First-principles data

compound, symmetry, functional, remark, result
Ba3Hf2S8Sr, C2, WC, doubtful: it includes the strain energy of another functional's geometry, E_form -1.9 eV/atom
Ga2S5, C2/m, DFT (LDA), -, electron effective mass 0.27 m_e